Simulation summary

compound, space group, case, method, remark, result
hexagonal close-packed Ni, -, -, PBEsol+DMFT, -, largest lasting moment of a d shell in the paramagnet 0.334 μB; largest instantaneous moment of a d shell 1.042 μB; mass enhancement of the quasiparticles 2.314
VMnFeAl, F-43m, "(110) face, d_slab = 8.0 Å", PBEsol+DMFT, -, largest lasting moment of a d shell in the paramagnet 2.937 μB; largest instantaneous moment of a d shell 3.240 μB
CoPdZn6, P4/mmm, -, PBEsol+DMFT, -, largest lasting moment of a d shell in the paramagnet 0.297 μB; largest instantaneous moment of a d shell 1.309 μB
perovskite CaFeO3, Pnma, "neutral hydrogen interstitial, 40 atoms/cell", PBEsol+DMFT, -, largest lasting moment of a d shell in the paramagnet 4.049 μB; largest instantaneous moment of a d shell 4.167 μB
Ni5O8, C2/m, -, PBEsol+DMFT, not the ground state, largest lasting moment of a d shell in the paramagnet 1.758 μB; largest instantaneous moment of a d shell 1.859 μB
RbCoBiCl6, P312, "(11-20) face, d_slab = 6.7 Å", PBEsol+DMFT, -, largest lasting moment of a d shell in the paramagnet 2.884 μB; largest instantaneous moment of a d shell 2.905 μB
Ca2MnGaO5, Cm, "nitrogen incorporated on the oxygen sublattice (next to 1 Ga), 1-in-20 replacement", PBEsol+DMFT, -, largest lasting moment of a d shell in the paramagnet 3.868 μB; largest instantaneous moment of a d shell 3.957 μB
TaCo6Al5, Cmmm, "neutral aluminum vacancy defect (site 3 of 3), 36 atoms/cell", PBEsol+DMFT, -, largest lasting moment of a d shell in the paramagnet 0.246 μB; largest instantaneous moment of a d shell 1.387 μB
VPd2NiGe2, P-4m2, "(001) face, d_slab = 6.6 Å", PBEsol+DMFT, -, largest lasting moment of a d shell in the paramagnet 1.470 μB; largest instantaneous moment of a d shell 2.302 μB
PtPdS4, P21/c, "iodine incorporated on the sulfur sublattice (next to 2 Pd and 1 S), 12.5% I doping", PBEsol+DMFT, -, largest lasting moment of a d shell in the paramagnet 0.025 μB; largest instantaneous moment of a d shell 0.823 μB
CoPt3, R-3m, "(11-20) face, d_slab = 4.1 Å", PBEsol+DMFT, -, largest lasting moment of a d shell in the paramagnet 1.849 μB; largest instantaneous moment of a d shell 2.029 μB
TiAgIn, C2/m, "(100) face, d_slab = 7.1 Å", PBEsol+DMFT, -, largest lasting moment of a d shell in the paramagnet 0.878 μB; largest instantaneous moment of a d shell 1.847 μB; mass enhancement of the quasiparticles 1.806
Fe4Pt2Pd2Ni, C2/m, "(100) face, d_slab = 10.7 Å", PBEsol+DMFT, -, largest lasting moment of a d shell in the paramagnet 2.913 μB; largest instantaneous moment of a d shell 3.025 μB
CrP2, -, "(100) film, about 7 Å thick, with W for the outermost Cr", PBEsol+DMFT, -, largest lasting moment of a d shell in the paramagnet 0.214 μB; largest instantaneous moment of a d shell 1.844 μB; mass enhancement of the quasiparticles 1.095
LaMnNP, P4/nmm, -, PBEsol+DMFT, -, largest lasting moment of a d shell in the paramagnet 1.078 μB; largest instantaneous moment of a d shell 2.131 μB
SrCr2As2, I4/mmm, -, PBEsol+DMFT, not the ground state, largest lasting moment of a d shell in the paramagnet 2.443 μB; largest instantaneous moment of a d shell 3.019 μB
Ba2NiPd3P8, P-4m2, -, PBEsol+DMFT, -, largest lasting moment of a d shell in the paramagnet 0.055 μB; largest instantaneous moment of a d shell 0.979 μB; mass enhancement of the quasiparticles 1.054
CrSi2, Fddd, -, PBEsol+DMFT, -, largest lasting moment of a d shell in the paramagnet 0.059 μB; largest instantaneous moment of a d shell 1.829 μB; mass enhancement of the quasiparticles 1.145
MgLa2MoO6, R-3, -, PBEsol+DMFT, -, largest lasting moment of a d shell in the paramagnet 1.722 μB; largest instantaneous moment of a d shell 2.100 μB
ZrMnGe2, P4/nmm, "(101) face, d_slab = 10.4 Å", PBEsol+DMFT, -, largest lasting moment of a d shell in the paramagnet 3.600 μB; largest instantaneous moment of a d shell 3.734 μB
CaMg2Ti2O7, Imm2, "neutral O vacancy (site 4 of 4), 24-atom cell", PBEsol+DMFT, -, largest lasting moment of a d shell in the paramagnet 0.772 μB; largest instantaneous moment of a d shell 1.408 μB
TiV2MoN4, P3m1, "neutral N vacancy (next to 3 Mo and 3 V), 32-atom cell", PBEsol+DMFT, -, largest lasting moment of a d shell in the paramagnet 0.597 μB; largest instantaneous moment of a d shell 1.850 μB
SrCaNb2O6, I-42m, "(100) face, d_slab = 8.4 Å", PBEsol+DMFT, -, largest lasting moment of a d shell in the paramagnet 0.438 μB; largest instantaneous moment of a d shell 1.508 μB; mass enhancement of the quasiparticles 1.558
Cr3C2, Cmcm, "(110) surface, 5.3 Å film", PBEsol+DMFT, -, largest lasting moment of a d shell in the paramagnet 0.600 μB; largest instantaneous moment of a d shell 2.079 μB; mass enhancement of the quasiparticles 1.423
Ti8Ta, I4/mmm, -, PBEsol+DMFT, -, largest lasting moment of a d shell in the paramagnet 0.233 μB; largest instantaneous moment of a d shell 1.684 μB; mass enhancement of the quasiparticles 1.225
Co3PdN, Pm-3m, "indium incorporated on the palladium sublattice, 1-in-8 replacement", PBEsol+DMFT, -, largest lasting moment of a d shell in the paramagnet 1.079 μB; largest instantaneous moment of a d shell 1.697 μB
TaNbW2, F-43m, -, PBEsol+DMFT, -, largest lasting moment of a d shell in the paramagnet 0.071 μB; largest instantaneous moment of a d shell 1.709 μB
scheelite-type ScVO4, -, "palladium incorporated on the vanadium sublattice, 1-in-4 replacement", PBEsol+DMFT, -, largest lasting moment of a d shell in the paramagnet 0.389 μB; largest instantaneous moment of a d shell 1.258 μB
VSnS3Te, P3m1, -, PBEsol+DMFT, -, largest lasting moment of a d shell in the paramagnet 1.218 μB; largest instantaneous moment of a d shell 2.124 μB
Ta2CrMn3, R-3m, "W substituting for Ta, 1 in 8", PBEsol+DMFT, -, largest lasting moment of a d shell in the paramagnet 0.883 μB; largest instantaneous moment of a d shell 2.202 μB
In2CrMnO6, P1, "sulfur incorporated on the oxygen sublattice (site 4 of 6), 1-in-18 replacement", PBEsol+DMFT, -, largest lasting moment of a d shell in the paramagnet 3.914 μB; largest instantaneous moment of a d shell 3.987 μB
WMoSTe2Se, Pm, -, PBEsol+DMFT, -, largest lasting moment of a d shell in the paramagnet 0.062 μB; largest instantaneous moment of a d shell 1.752 μB